Computed values

With DFT-HSE06, we obtain for a single P-for-Se substitution in a freestanding 2H-WSe₂ monolayer strained in plane to ε_xx = ε_yy = −2% (remark: depends on the cell's size; a lower bound, as the guest's own compounds aren't counted; not checked against measurements) a neutral formation energy, W-rich, with P from black P of 0.64 eV and a neutral formation energy, Se-rich, with P from black P of 1.59 eV.
Calculations on the reaction Br* + H* → HBr(g) (recombinative desorption) at two top atoms that face each other across a trough (Ge-Br and Sn-H) on otherwise H-terminated Ge(110) (in-plane supercell area 1.36 nm²) with r²SCAN+rVV10 yield a change in zero-point energy on reaction to the separated products of -0.05 eV.
Calculations on the reaction Ge-Se + H2O → Ge-OH + H-Se of one molecule with one Ge-Se bond in amorphous-phase GeSe (after reaction, site: 2.4 Å Ge–Se bond selected for low product energy, Ge coordinated by 4 Se, leaving Se by 2 Ge, angle to the bond 94°) with r²SCAN+rVV10 (remark: a learned potential made the glass) yield a Bader charge on Ge at the site of attack of 1.36 e, an AIM charge on the departing selenium atom of -0.24 e, a partial charge (Bader) on the molecule's O of -1.24 e and a QTAIM charge of the transferred H atom of 0.01 e.
Calculations on a complex of a F substitutional on O and an In substitutional on Hf (FO–InHf) in m-HfO₂ (at the O site with 3 Hf neighbors (average distance 2.08 Å), spin moment 1 μB in the -1 charge state and 0 μB in the -2 charge state) with DD-r²SCAN (remark: one charge is never the lowest (negative U); it has rearranged away from the named sites; from an extrapolated curve; such values missed their lab check) yield an E_rel (q = -2, from the q = -1 geometry) of 1.77 eV.
Calculations on CH₃N(CH₃)CH₂CH₂N adspecies on the Al termination of Ni₂Al₃(101̄1) with rev-vdW-DF2 yield a net QTAIM charge on the adsorbate of -1.78 e, an adsorbate-induced work function change, one adsorbate per 1.21 nm² of -0.87 eV and a highest-frequency harmonic mode of the adsorbate of 3024 cm⁻¹.
With transition-state theory with Eckart tunneling on PW6B95-D3(BJ)//ωB97X-D3(BJ), we obtain for the gas-phase protolysis Si(CH3)4 + CH3OH → Si(CH3)3(OCH3) + CH4 (remark: the same calculation in ωB97M-V missed its lab check on rates) a log10 of the high-pressure-limit rate constant (cm³ molecule⁻¹ s⁻¹) at 100 °C of -40.2, a log10 of the high-pressure-limit rate constant (cm³ molecule⁻¹ s⁻¹) at 200 °C of -34.6, a log10 of the high-pressure-limit rate constant (cm³ molecule⁻¹ s⁻¹) at 300 °C of -30.9 and a log10 of the high-pressure-limit rate constant (cm³ molecule⁻¹ s⁻¹) at 400 °C of -28.3.
Calculations on the dissociation of adsorbed MoO₂I₂ into adsorbed MoOI₂ and O on C₂H₅-precovered Mo(110) (3.6 C₂H₅ per nm²) (slab cell with a surface area of 1.12 nm²) with harmonic transition-state theory on r²SCAN+rVV10//rev-vdW-DF2 (remark: the same calculation in rev-vdW-DF2 missed its lab check on clean surfaces' barriers; the layer rearranges into a higher form than its reference, and a lower one may exist; may be too fast, as any rise to the separated fragments isn't counted) yield a log10 of the forward rate constant in s⁻¹ at 200 °C of 6.7, a log10 of the forward rate constant in s⁻¹ at 300 °C of 7.7, a log10 of the forward rate constant in s⁻¹ at 400 °C of 8.5 and a log10 of the reactive sticking coefficient at 300 °C, neglecting site blocking by the layer of 0.0.
Calculations on the etch step (*Si)2(*SiH)SiH + H(g) → (*Si)(*SiH)SiH2 + *Si• (H• breaking the Si-Si back bond; biaxially strained by -2%) on H-Si(100) surface (2×1, 1 H on each dimer atom) (A_cell = 1.14 nm²) with HSE06-D3(BJ)//r²SCAN+rVV10 (remark: not checked against measurements) yield a product energy relative to the separated reactants of -0.91 eV.
With DFT-r2SCAN, we obtain for V_Si near the interface of SiO₂ on strain-relaxed Si₀.₅Ge₀.₅(001) (0.8 Å into the Si0.5Ge0.5 from interface 2, at a site bonded to 1 Ge + 2 O + 1 Si) (remark: one site in one model; shallow levels aren't counted; the defect moves or rebonds away from this site) a lowest-energy charge state with the Fermi level at the Si₀.₅Ge₀.₅ valence band edge of -1 e and a stable charge q at the Si₀.₅Ge₀.₅ conduction-band edge Fermi level position of -2 e.
Calculations on the reaction O-H* + B(OiPr)3 → O-B(OiPr)2* + iPrOH (first ligand exchange) on (101) surface of α-cristobalite SiO₂ with 4.9 Q³ silanols per nm² (A_cell = 1.63 nm²) with HSE06-D3(BJ)//r²SCAN+rVV10 (remark: r2SCAN+rVV10 missed its lab check on barriers) yield a transition-state energy above the adsorbed reactants of 1.00 eV, a transition-state energy relative to the separated reactants of -0.03 eV, a reverse barrier from the adsorbed products of 1.21 eV and an overall barrier for reaction and desorption, taken as the largest uphill energy difference from any earlier to any later state of 1.00 eV.
Calculations on a Ga atom (bonded to 4 O; to 5 O without the defect; 2.78 Å from the defect) at interstitial H (charge -1; as a hydroxyl; nearest metals Ga at 2.6 Å, In at 2.7 Å, Ga at 2.8 Å, Ga at 2.9 Å and Ga at 3.2 Å) in amorphous In-Ga oxide (In:Ga = 1:5) with HSE06 on r²SCAN geometries (remark: such values missed their lab check; a learned potential made the glass; metals trap two of the electrons, and in HSE06 such forms are almost never as stable as charge +1; includes a lasting rearrangement of the glass) yield a ⁷¹Ga quadrupolar coupling constant C_Q of 27.1 MHz.
With DFT-r2SCAN, we obtain for a Ga atom (bonded to 5 O; 3.56 Å from the defect) at an O vacancy (charge +2; the missing O was bonded to 1 In, 2 Ga and 1 Zn; nearest metals Zn at 2.2 Å, Ga at 2.3 Å, Ga at 2.3 Å, In at 2.5 Å and Ga at 3.3 Å) in amorphous In-Ga-Zn oxide (In:Ga:Zn = 2:3:1) (remark: such values missed their lab check; a learned potential made the glass; includes a lasting rearrangement of the glass) a ⁷¹Ga quadrupolar coupling constant C_Q of -8.0 MHz and a quadrupole asymmetry parameter η of 0.30.
With ωB97M-V/C-PCM//B3LYP-D4, we obtain for the aqueous Ge(OH)₃-OGe(OH)₃ + HF reaction (Ge–O cleavage, GeO₂ cluster model) (6 additional explicit water molecules, 1 M etchant, associative mechanism) (remark: this method missed its lab check) a Gibbs free energy of the reactant complex relative to the separated reactants at 25 °C of 22.5 kJ mol⁻¹, a G(TS1) − G(separated reactants) for Ge–F formation at 25 °C of 21.3 kJ mol⁻¹, a free energy of intermediate 1 (adduct) at 25 °C with respect to the separated reactants of 7.4 kJ mol⁻¹, a Gibbs free energy of the second transition state (H transfer) relative to the separated reactants at 25 °C of 12.2 kJ mol⁻¹, a relative Gibbs energy of the adduct INT2 (25 °C, separated reactants as zero) of 8.4 kJ mol⁻¹ and a ΔG‡ for Ge-O bond cleavage via TS3 measured from the separated reactants at 25 °C of 11.9 kJ mol⁻¹.
Calculations on an O atom (bonded to 4 Zn at 1.93 to 2.49 Å) in In-Zn-O in the amorphous phase (In:Zn at. ratio 1:5) (pristine structure from quench run 3) with r²SCAN with semicore states (remark: such values missed their lab check; a learned potential made the glass) yield a ¹⁷O NMR quadrupolar coupling parameter C_Q of 3.41 MHz.
Calculations on V_O with 2 N substituting for 2 adjacent O, near the amorphous HfO₂/amorphous InGa₃Zn₂O₈ interface (0.2 angstroms inside the HfO₂ (amorphous) from interface 1) with DFT-HSE06 (remark: one site in one model) yield a spin-only total magnetic moment of the supercell, charge state +5 of 1 μ_B and a largest Hirshfeld atomic magnetic moment, on N, in charge state +5 of 0.56 μ_B.
With r²SCAN+rVV10 + harmonic transition-state theory on rescaled rev-vdW-DF2 geometries and vibrations, we obtain for oxygen outdiffusion at the tungsten (100) surface (1.2 O/nm², subsurface (≤ 2.15 Å deep) → surface, most stable site of each) (remark: the same calculation in rev-vdW-DF2 missed its lab check) a decimal logarithm of the rate constant k in reciprocal seconds at 200 °C of 4.9, a decimal logarithm of the rate constant k in reciprocal seconds at 300 °C of 6.2 and a decimal logarithm of the rate constant k in reciprocal seconds at 400 °C of 7.1.
Calculations on a Zr substitutional on Mg (ZrMg) in rock-salt MgO (charge +1, spin 1/2, about D4h symmetry, nucleus: Zr with 6 O at 2.10 to 2.18 Å, part of the defect and with the most spin) with DD-PBE0 on HSE06 geometries (remark: not checked against measurements) yield a ⁹¹Zr nuclear quadrupole coupling constant (NQCC) of -15.3 MHz.
Calculations on the band of the rock of CH3 bonded to Al (2 modes per cell) at the reacting site after the step SiMe3* → SiMe2* + Me* (earlier: SiMe3(NMe2) dissociates at its bond to NMe2) on bare Al(111) (1.1 nm² cell) with DFT-PBEsol (remark: not checked against measurements; the product may have lower forms) yield an infrared intensity per cell for polarization perpendicular to the surface of 14 km/mol.
Calculations on a Ga atom (bonded to 4 O; 3.48 Å from the defect) at an O vacancy (charge +2; the missing O was bonded to 3 Ga; nearest metals Ga at 2.2 Å, Ga at 2.2 Å, Ga at 2.8 Å, Ga at 2.9 Å and Ga at 3.5 Å) in In-Ga-O in the amorphous phase (In:Ga at. ratio 1:1) with HSE06 on r²SCAN geometries (remark: such values missed their lab check; a learned potential made the glass) yield a ⁷¹Ga quadrupolar coupling constant C_Q of -13.9 MHz.
With DFT-HSE06, we obtain for a complex of a C substitutional on O and a Cl substitutional on O (CO–ClO) in beta-Ga₂O₃ (charge 0, spin 1/2, on the O site with 3 Ga at a mean 1.91 Å and the O site with 4 Ga at a mean 2.01 Å, about Cs symmetry, nucleus: C with 4 Ga at 1.91 to 2.19 Å, part of the defect and with the most spin) (remark: this charge is never the stable one) an A_iso(¹³C) of 44.1 MHz, an axial component b of the carbon-13 hyperfine tensor (A∥ = a + 2b) of 58.7 MHz, a spin density integrated over the atom's Voronoi cell of 0.668 electrons, a s-orbital spin population in the atom's PAW sphere of 0.018 electrons and a l = 1 component of the spin population in the atom's PAW sphere of 0.334 electrons.
With RPBE//r²SCAN+rVV10, we obtain for GaN(101̄0) passivated by one OH on each outermost Ga and one H on each outermost N, after replacing 2.0 OH per nm² by F (0.99 nm² slab cell) a change in the vacuum level from the unmodified surface, with potentials aligned deep in the slab of 0.45 eV.
Calculations on the gas-phase formation of RuHCl₃ and SiH₃SiH₂Cl from RuCl₄ and Si₂H₆ via ligand exchange with PBE0-D3(BJ)//ωB97X-D3(BJ) (ωB97X-V for some structures) (remark: not checked against measurements; a ground state's spin is unsure; a lower saddle may exist) yield an enthalpic barrier at 298 K from infinitely separated reactants along the singlet reaction path of 43.9 kJ mol⁻¹.
With rev-vdW-DF2//r²SCAN+rVV10, we obtain for acetic acid adsorbed on fluorinated wurtzite ZnO(0001), with 5.6 bridging F per nm² (coverage 0.92 per nm², reacted: split into C2H3O2 (on Zn) and H (on F), 1 O-H bond opened) (remark: not checked against measurements; the slab has an unscreened polarization field; other products may be lower) an adsorption energy with surface reaction, referenced to the gas-phase molecule (exothermic negative) of -1.60 eV.
Calculations on an ordered monolayer of the carboxylic acid C12H25NO2 (R-COOH → RCOO* + ½ H2, R = 11-aminoundecyl) on bare (111)-oriented platinum surface (coverage 3.75 molecules nm⁻², 1 per surface cell) with BEEF-vdW on rev-vdW-DF2 geometries (remark: this kind of calculation missed its lab check; such changes were mostly too negative) yield a work function shift relative to the uncoated surface of -2.65 eV.
With r²SCAN+rVV10//rev-vdW-DF2, we obtain for SiBr₃N(CH₃)₂ on a tetragonal MoSi₂(110) surface terminated by both Mo and Si atoms (remark: the same calculation in rev-vdW-DF2 missed its lab check on binding energies; an adsorbate has partly split) a harmonic-oscillator adsorption free energy at 10 Pa, 200 °C of -0.77 eV, a harmonic-oscillator adsorption free energy at 10 Pa, 300 °C of -0.50 eV and a harmonic-oscillator adsorption free energy at 10 Pa, 400 °C of -0.23 eV.
Calculations on the etch step (*Ge)GeCl3 + *Ge-Cl → *Ge-*Ge + GeCl4(g), where the two that stay were already bonded before the step (GeCl4 leaving, with a neighbour's Cl; once the site has reacted with 2 HCl) on Ge(111) with a full layer of Cl, one on each top Ge atom (1.25 nm² slab cell) with RPBE//r²SCAN+rVV10 (remark: r2SCAN+rVV10 missed its lab check on desorption; includes the strain of a crowded layer) yield an energy of reaction with the products at infinite separation of -2.06 eV.
Calculations on a C atom (in C4F2; bonded to 2 C, and to 3 Ta of the surface) of reacted hexafluorobutadiene (split into 4 × F (on Ta) and C4F2 (on Ta)) on bare (110)-oriented tantalum surface (adsorption density 0.81 nm⁻²) with PBEsol ΔSCF on r²SCAN+rVV10 geometries (remark: its lab check passed, but had no case like this; other products may be lower) yield a C 1s BE (vs. E_F, one-point calibration to experiment) of 283.99 eV.
Calculations on HF₂⁻-mediated Si–O bond scission in the SiO₂ model cluster SiF₃-OSiH₃ in water (4 additional explicit water molecules, 1 M etchant, associative mechanism) with ωB97M-V/C-PCM//B3LYP-D4 (remark: this method missed its lab check; the change with temperature is unreliable) yield a log10 of the pseudo-first-order Eyring rate constant per bond in s⁻¹ at 80 °C and 1 mol/L etchant of 7.1.
Calculations on the Si-O bond cleavage of cluster Si(CH₂CH₂CF₃)(OH)₂-OSiH₃ (modelling a low-k film or a silane monolayer) by aqueous HF with H₃O⁺ (associative route in 1 M pre-associated etchant with 3 extra explicit solvent waters) with ωB97M-V/SMD//B3LYP-D4 (remark: this method missed its lab check) yield a relative electronic energy of the pre-reactive complex (separated reactants set to zero) of -44.4 kJ mol⁻¹, an electronic energy ΔE of transition state 1 (3 hydrogen transfers and Si–F bond formation) referenced to the free reactants of -11.2 kJ mol⁻¹, a ΔE_elec of the first intermediate (adduct) vs. separated reactants of -57.0 kJ mol⁻¹, an electronic energy of the second saddle point (H transfer) relative to the separated-reactant asymptote of -22.2 kJ mol⁻¹, an INT2 (adduct) electronic energy relative to infinitely separated reactants of -28.8 kJ mol⁻¹ and a ΔE(TS3, H transfer) relative to isolated reactants of -24.0 kJ mol⁻¹.
With RPBE//r²SCAN+rVV10, we obtain for the reaction 1/2 Br2(g) → Br(surface) on Ru(101̄0) slab, initially bare, with Br surface coverage of 17.4 atoms per square nanometre (0.92 nm² slab cell) (remark: r2SCAN+rVV10 missed its lab check; a lower structure may exist; a rebuilt layer, which a real surface needn't reach; its electronic state is in doubt; r2SCAN+rVV10's magnetism here may be an artefact) a mean ΔE_rxn from zero up to this coverage of -0.69 eV and an interval-averaged reaction energy (coverage from 13.1/nm² to the current coverage) of 0.14 eV.
Calculations on adsorbed HBr on bare Au(111) (adsorbed without dissociation, 0.86/nm²) with r²SCAN+rVV10 (remark: the real surface's reconstruction is left out) yield a shortest H-Au bond length between adsorbate and surface of 2.17 angstrom and a largest Br-H bond length change upon adsorption of 0.049 angstrom.
Calculations on gaseous Ti(SiCl2CH3)(CH3)Cp2 with ωB97X-D3(BJ) yield a net dipole moment of 5.64 D.